First-principles data

We ran r²SCAN on Pd3NiZn2(010) (space group Cmmm) (slab thickness = 12.7 Å) (remark: doubtful) and found that its surface energy is 1.50 J/m². We ran r2SCAN+SOC on Ti4IrCu(110) (space group P4/mmm) (slab thickness = 8.5 Å) and found that its surface energy is 2.17 J/m². When MgCd3S3Se(11-20) (space group P3m1) (slab thickness = 4.1 Å) is calculated with MACE-MPA-0 (machine-learned potential), the surface energy is 0.27 J/m². When the (11-20) surface of ScZrSnC (space group P-6m2) (8.3 Å film) is calculated with r2SCAN+D3(BJ)-ATM, the surface energy is 2.05 J/m². We ran r²SCAN on Na3Sr3Sb2Bi(10-10) (space group P-62m) (slab thickness = 14.2 Å) and found that its surface energy is 0.66 J/m². We ran PBEsol on BaCuAs(001) (space group P2_13) (slab thickness = 9.9 Å) and found that its surface energy is 0.69 J/m². When wolframite InNbO4(001) (slab thickness = 10.3 Å) is calculated with MACE-MPA-0 (machine-learned potential), the surface energy is 1.06 J/m². When the (001) surface of NbVSi (space group Pnma) (11.8 Å film) is calculated with r²SCAN, the surface energy is 2.94 J/m². When Nb2PdSi2(100) (space group P4/mbm) (slab thickness = 12.8 Å) is calculated with PBEsol, the surface energy is 2.62 J/m². When Sc4FeCo3(100) (space group I4/mmm) (slab thickness = 10.8 Å) is calculated with PET-OMat-S (machine-learned potential), the surface energy is 1.58 J/m². We ran SOGGA on Fe4Pd4Ni(001) (space group I4/mmm) (slab thickness = 7.2 Å) (remark: doubtful: it includes the strain energy of another functional's geometry) and found that its surface energy is 2.28 J/m². We ran PET-OMat-S (machine-learned potential) on RhNi4Cu4(001) (space group I4/mmm) (slab thickness = 3.5 Å) and found that its surface energy is 2.00 J/m².